DFT results

Compound	Symmetry	System	Functional	Remark	Result
amorphous indium zinc oxide with an atomic In:Zn ratio of 1:2	-	In atom (neighbours O at 2.13, 2.14 and 2.15 Å; nearest metal Zn at 2.84 Å; 4.09 Å from the defect) with the most spin in its sphere at an O vacancy holding one H (charge 0; as H on metal; the missing O was bonded to 4 Zn; nearest metals Zn at 1.7 Å, Zn at 1.8 Å, Zn at 2.3 Å, Zn at 3.2 Å and Zn at 3.4 Å)	DFT (r2SCAN)	a learned potential made the glass; this form is never the stable one in HSE06	net s spin on the atom (in its PAW sphere) 0.167 electrons; net p spin on the atom (in its PAW sphere) 0.089 electrons; net d spin on the atom (in its PAW sphere) -0.004 electrons
a-C:H with a hydrogen content of 36 at.% (simulation cell C96H54)	-	reaction C=C + H2O → C(OH)-CH of one molecule with one C=C bond, at one 1.34 Å bond picked as typical, with the attacked C bonded to 1 H and 2 C, and the double bond's other C to 1 H and 2 C at angles of 119° and 121° to the bond, at the transition state	r²SCAN+rVV10	the glass is a bond-switching model	imaginary wavenumber with the rest of the glass held still 950 cm-1; distance from the attacked C to the double bond's other C 1.43 Å; distance from the attacked C to the molecule's O 2.14 Å; distance from the molecule's O to the transferred H 1.45 Å; distance from the double bond's other C to the transferred H 1.19 Å
gas-phase dissociation PO(OMe) → PO + OCH3	-	-	CCSD(T)//ωB97X-D3(BJ)	not checked against measurements	bond dissociation energy at 0 K 4.32 eV
rearranged form of bare β-Si3N4(0001), after replacing 2 N by 3 O at 4.0 places per nm²	-	1.50 nm² cell	r²SCAN+rVV10	a rebuilt layer, which a real surface needn't reach	highest occupied level of the slab's upper half (relative to vacuum) -6.92 eV; lowest unoccupied level of the slab's upper half (relative to vacuum) -2.24 eV
BN	#186	(11-20) prismatic stacking fault, with a shift of 1/2[1-101], repeated every 31 Å	HSE06 on r²SCAN geometries	not checked against measurements	theoretical band gap narrowing 0.298 eV; valence band edge relative to the perfect crystal's 0.038 eV; conduction band edge relative to the perfect crystal's -0.260 eV; theoretical band gap without the fault 6.521 eV
V_O + N near the interface of a-SiO2 on a-InGaZnO4	-	2.2 Å into the amorphous InGaZnO4 from interface 1	HISS	one site in one model; a lower structure may be missing; a nearby site is lower; a lower state of another sort isn't counted; includes a wider rearrangement of the stack; an unsure charge correction; not checked against measurements	binding energy (positive if bound) relative to a free N atom (Fermi level at the VBM of amorphous InGaZnO4) 6.33 eV; binding energy (positive if bound) relative to a free N atom (Fermi level at mid-gap of amorphous InGaZnO4) 2.77 eV
yttrium aluminum garnet (Y3Al5O12)	-	chlorine dopant on an oxygen site	DD-RSH-CAM	-	distance from the Cl atom to its nearest neighbour, Al (charge +1) 2.15 Å; displacement of the Cl atom from the lattice site (charge +1) 0.25 Å; distance from the Cl atom to its nearest neighbour, Al (charge 0) 2.16 Å; displacement of the Cl atom from the lattice site (charge 0) 0.20 Å; distance from the Cl atom to its nearest neighbour, Al (charge -1) 2.33 Å; displacement of the Cl atom from the lattice site (charge -1) 0.30 Å
amorphous gallium zinc oxide with an atomic Ga:Zn ratio of 1:2	-	Zn atom (bonded to 4 O; 2.95 Å from the defect) at interstitial H (charge -1; as a hydroxyl; nearest metals Ga at 2.3 Å, Zn at 2.4 Å, Ga at 2.7 Å, Ga at 2.8 Å and Zn at 2.9 Å)	LAK on r²SCAN geometries	such values missed their lab check; a learned potential made the glass; metals trap two of the electrons, and in HSE06 such forms are almost never as stable as charge +1	quadrupole coupling C_Q of ⁶⁷Zn -18.7 MHz
gaseous MoO2I	-	10 Pa in 100 Pa of N2	unimolecular rate theory on ωB97M(2)//PBE0-D3(BJ)	the same calculation in ωB97M-V missed its lab check on main-group rates	log10 of an upper bound on the total one-step unimolecular decomposition rate in s⁻¹ (100 °C) -31.6; log10 of an upper bound on the total one-step unimolecular decomposition rate in s⁻¹ (200 °C) -22.4; log10 of an upper bound on the total one-step unimolecular decomposition rate in s⁻¹ (300 °C) -16.5; log10 of an upper bound on the total one-step unimolecular decomposition rate in s⁻¹ (400 °C) -12.3
O⁻ formation via the gas-phase ion-pair process PbO + e → O⁻ + Pb⁺ + e	-	-	B2GP-PLYP-D3(BJ)//ωB97X-D3(BJ)	not checked against measurements	thermochemical threshold energy at 0 K 9.81 eV
C	Fd-3m	vacancy of C next to a vacancy of C, in its lowest form at each charge	DD-r²SCAN	the spin is unsure	lowest principal value of the elastic dipole (positive if it expands the crystal) (charge 0) -10.4 eV; middle principal value of the elastic dipole (positive if it expands the crystal) (charge 0) 2.8 eV; highest principal value of the elastic dipole (positive if it expands the crystal) (charge 0) 10.7 eV
HfZrO4	#7	hydrogen interstitial complexed with a native oxygen interstitial, polar orthorhombic phase, Hf and Zr in alternate (001) planes, charge 0, spin 1/2, about C1 symmetry, nucleus: Zr with 7 O at 2.10 to 2.24 Å, 3.6 Å from the atom with the most spin	r²SCAN on HSE06 geometries	this charge is never the stable one; the isotropic part is numerically unsure by about 3 MHz; the isotropic part lacks core polarization; in a test radical the isotropic part was over 25% off the all-electron value	isotropic ⁹¹Zr hyperfine coupling a 7.43 MHz